DFT results

ωB97M(2)//PBE0-D3(BJ) predicts that gaseous Ru(iPr-fmd)2 (iPr-fmd: N,N'-diisopropylformamidinato) has an energy of the broken-symmetry singlet relative to the triplet of 27.5 kJ/mol.
r²SCAN with semicore states gives an O atom (bonded to 2 In, 1 Ga and 1 Zn at 1.87 to 2.38 Å) in amorphous InGaZnO4 (defect-free, quenched sample 3) (remark: such values missed their lab check; a learned potential made the glass; the sign means little, as η is near 1) a quadrupole coupling C_Q of ¹⁷O of -3.70 MHz.
ωB97M-V//ωB97X-D3(BJ) gives the gas-phase dissociation Te(OMe)2⁺ → Te(OMe) + OCH3⁺ (rearranged) (remark: not checked against measurements) a dissociation energy at 0 K of 1.49 eV.
HISS predicts that a Be-on-C substitution (Be_C) in 4H-SiC (quasi-cubic C site, spin moment 0 μB in charge state +4 and 1 μB in charge state +3) (remark: it has rearranged away from the named sites; an unsure charge correction; such values missed their lab check) has a vertical emission energy if radiative (electron capture at charge +4) of 2.07 eV, a vertical photoionization energy (electron release from charge +3) of 3.17 eV, a vertical emission energy if radiative (hole capture at charge +3) of 0.51 eV and a vertical photoionization energy (hole release from charge +4) of 1.61 eV.
LAK with a full core hole on r²SCAN geometries gives an O atom (neighbours Ga at 1.85 Å (which has 4 O), In at 2.14 Å (4 O), Zn at 2.14 Å (4 O), Zn at 2.16 Å (5 O); 2.4 Å from the defect) at an O vacancy (charge +2; the missing O was bonded to 1 In, 1 Ga and 2 Zn; nearest metals In at 2.4 Å, Zn at 2.5 Å, Zn at 2.8 Å, Ga at 3.0 Å and Ga at 3.3 Å) in a-InGaZnO (In:Ga:Zn = 1:3:2) (remark: such values missed their lab check; a learned potential made the glass) a shift of the onset of the O K-edge absorption (relative to the same atom without the defect) of 0.03 eV and a shift of the centroid of the O K-edge absorption (relative to the same atom without the defect) of -0.12 eV.
r²SCAN predicts that ZnO (hexagonal, P63mc) with 6.25% Nb occupancy on the Zn site (2.6×10²¹ cm⁻³) (regularly spaced neutral dopants, constrained to the pristine r2SCAN cell, no SO coupling) (remark: the same calculation in HSE06 missed its lab check) has a calculated change in the band gap on doping (between the host-like band edges) of -0.017 eV.
r²SCAN+rVV10//rev-vdW-DF2 predicts that the elementary step Al(N(CH3)2)2* + RuCl4* → Al(N(CH3)2)2Cl* + RuCl3* over RuAl(100) with Al termination (remark: this method puts whole depositions too far uphill; a bond is so stretched that an adsorbate may be little more than its pieces) has a reaction energy (each species adsorbed separately) of -0.75 eV.
optB88-vdW//rev-vdW-DF2 gives the reaction HCOOH* + Cl* → HCOO* + HCl* on the Cu(111) surface (remark: the same calculation in rev-vdW-DF2 missed its lab check; the top lies below the separated reactants or products) an activation barrier from the separately adsorbed reactants of 0.63 eV.